Computed values

[DFT (PBEsol)] In3GaP4 in R3m, neutral Li interstitial, 32-atom cell, from the pure elements (remark: doubtful): defect formation energy = -0.02 eV
[HSE06@PBE] CdI2-type MgI2, 2D slab, 4 layers: electron affinity = 2.41 eV
[r2SCAN meta-GGA] ordered Hf0.5Ti0.5O2(001) slab in C2/m, No. 12, 13.1 Å film: electron affinity = 3.39 eV
[DFT (PBE)] KLaHf2O6 in Imm2, No. 44: formation enthalpy = -3.21 eV per atom
[DFT (PBEsol)] Ca2NH in P-3m1, (10-10) surface, 9.0 Å film: distance between the top and bottom atomic planes of the slab = 6.877 Å, shortest nearest-neighbor distance = 2.264 Å
[DFT (PBEsol)] ordered Sn1.5Ge1.5C in R3m, No. 160 (remark: doubtful: the cell and its end members may not have kept one structure): enthalpy of mixing ΔH_mix from the P-43m end members Sn3C5 and Sn3Ge5 = 147.1 meV/atom
[rev-vdW-DF2] CrSeTe in P3m1, No. 156, neutral Se-on-Te antisite, 27-atom cell, from the pure elements: defect formation energy = -0.39 eV
[DFT (PBEsol)] BeGeAs2 in P3m1, No. 156, neutral As-on-Ge antisite, 36-atom cell: density of states within about 0.4 eV of the Fermi energy = 0.139 states/eV per atom
[DFT (PBEsol)] LaSn4 in Cmcm, No. 63: density ρ = 7.576 g cm⁻³, mean nearest-neighbour (NN) spacing = 3.150 Å, lattice parameter a = 4.652 Å, length of lattice vector b = 17.06 Å, unit-cell parameter c = 6.781 Å, mean interatomic distance between lanthanum and its 13 nearest neighbouring atoms = 3.440 Å
[DFT-LDA] delta-GaSe in P6_3mc, No. 186, 2D slab, 1 layer (remark: doubtful: it includes the strain energy of another functional's geometry): formation enthalpy = -0.54 eV per atom
[PBE+D3(BJ)] PtSTe in P3m1, sheet, 4 layers: mean nearest-neighbour (NN) spacing = 2.537 Å, thickness excluding van der Waals radii = 16.95 Å, mean interlayer distance = 4.777 Å
[HSE06 hybrid DFT] tetradymite-type Sb2SeTe2, 2D slab, 1 layer: electron affinity = 4.14 eV
[r2SCAN meta-GGA] Cd2HgZn2S5 in R3m, No. 160, Ag at the Zn position (site 2 of 2), 1 in 8: substitutional energy = 2.37 eV
[HSE06+D3(BJ)-ATM] LaY4N5(11-20) slab in R-3m, No. 166, 3.5 Å film: computed direct band gap = 1.442 eV
[DFT (PBE)] zinc-blende ZnO, neutral interstitial Zn, 32-atom cell, O-rich: defect formation energy = 6.25 eV
[PBE+D3(BJ)] Ga2AlAs3 in P3m1, (11-20) surface, 4.0 Å film: electron affinity = 3.67 eV
[DFT (PBE)] Fe2CoNi(100) slab in I-4m2, No. 119, 5.3 Å film: density of states within about 0.2 eV of the Fermi energy = 1.125 states/eV per atom, spin polarization near E_F = -64.67 %, largest atomic spin magnetic moment = 2.947 μB
[r2SCAN meta-GGA] Na5LiC6 in Imm2, No. 44 (remark: doubtful): hole conductivity effective mass (directional harmonic mean) = 2.362 m₀
[DFT (PBE)] NiSi3P4 in Fmm2, neutral Li interstitial, under +0.75% of biaxial strain in the (110) plane, 32-atom cell, from the pure elements (remark: doubtful: it includes the strain energy of another functional's geometry): defect formation energy = 0.73 eV
[DFT-LDA] ZnGa2S4, Cu at the Zn position in a sheet, 1 in 4: work function φ = 4.99 eV
[DFT (PBEsol)] AlN in R-3m, No. 166, neutral vacant N site, under +0.8% of biaxial strain in the (111) plane, 32-atom cell: mean outward NN displacement Δr around the defect = 0.000 Å, maximum atomic displacement in the host lattice = 0.024 Å
[HSE06@PBE] ZrO2 in P42/nmc, (100) surface, 5.4 Å film: computed direct band gap = 4.414 eV; vs observed: ZrO2 (tetragonal, P42/nmc): smallest direct gap 5.87 eV (film, nanostructure, 5 nm layers in Al2O3 nanolaminate, Al2O3 absorption subtracted, optical transmission and reflection)
[r2SCAN+rVV10] ZrSnS4 in P2/m, No. 10, 2D slab, 2 layers: mean nearest-neighbour (NN) spacing = 2.556 Å, thickness excluding van der Waals radii = 8.855 Å, mean interlayer distance = 5.938 Å
[DFT (PBEsol)] MnSe in P63/mmc, (10-10) surface, 6.5 Å film (remark: not the ground state): density of states within about 0.2 eV of the Fermi energy = 0.554 states/eV per atom, spin polarization near E_F = 12.02 %, largest atomic spin magnetic moment = 3.660 μB
[DFT (PBE)] Ge3SSeTe(010) slab in Cm, No. 8, 4.0 Å film: ionization potential (IP) = 5.01 eV
[rev-vdW-DF2] GeSb2SeTe3 in R3m, No. 160, 2D slab, 1 layer: mean nearest-neighbour (NN) spacing = 2.924 Å, thickness excluding van der Waals radii = 10.88 Å, lattice parameter a = 4.178 Å
[r2SCAN meta-GGA] ordered Sn0.25Ge0.75 in Fmm2, No. 42, As at the Sn position, 1 in 8: lattice parameter a = 4.155 Å, length of lattice vector b = 10.02 Å, unit-cell parameter c = 10.39 Å, average distance from the dopant site to its 4 nearest neighbors = 2.547 Å, relative change in volume per atom = -0.783 %
[rVV10] ordered Sn0.5Ge0.5Se in Pmc2_1, No. 26, 2D slab, 1 layer (remark: doubtful): ionization potential (IP) = 4.91 eV
[WC] Pb3Si2C3 in P3m1, No. 156, 2D slab, 2 layers (remark: doubtful): work function φ = 4.03 eV
[PW91] Ca3Ag in Pm-3m: average volume per atom = 32.0 A^3/atom
[DFT (PBE)] Mg3ScAg4 in Im-3m, No. 229: modulus of rigidity (Hill average) = 23.47 GPa, E_Hill = 62.97 GPa, maximum zone-centre phonon frequency ω_max of the modelled cell = 232.2 1/cm, enthalpy of mixing ΔH_mix from the Pm-3m end members ScAg and MgAg = 48.32 meV/atom, Poisson's ratio (Hill) = 0.341, polycrystalline longitudinal sound velocity = 4.047 km/s
[DFT-LDA] InGaNAs in P3m1, (11-20) surface, 5.7 Å film: electron affinity = 5.05 eV